* ordered In0.5Al0.5O (R-3m, no. 166): r2SCAN computed band gap Eg 0.00 eV
* Ta2Fe3Ge (P63/mmc, no. 194): r2SCAN computed band gap Eg 0.00 eV
* LiSnBr3 (R3c, no. 161): HSE06 computed band gap Eg 3.84 eV
* In7Te10 (R32, no. 155): an optimally tuned hybrid with spin-orbit coupling computed band gap Eg 1.85 eV
* AgGaGeSe4 (I-4, no. 82): G0W0 with spin-orbit coupling computed band gap Eg 2.30 eV [experimental value: AgGaGeSe4 (tetragonal): band gap = 2.27 eV]
* SrNdSi4 (I-4m2, no. 119): r2SCAN (remark: 4f levels left out) computed band gap Eg 0.00 eV
* BiRu2O7 (I212121, no. 24): r2SCAN computed band gap Eg 0.00 eV
* LiCuIn2Te4 (I-4, no. 82): HSE06 computed band gap Eg 1.58 eV
* TbCu3S3 (R-3): HSE06 (remark: 4f levels left out) computed band gap Eg 2.13 eV [experimental value: TbCu3S3 (trigonal, P-3): band gap = 1.62 eV (conductivity)]
* InIr2O6 (P21/m, no. 11): HSE06 computed band gap Eg 0.63 eV
* Al4GeS7 (Pmn21, no. 31): r²SCANh computed band gap Eg 3.65 eV
* Sc3SbO7 (P21, no. 4): HSE06 computed band gap Eg 5.47 eV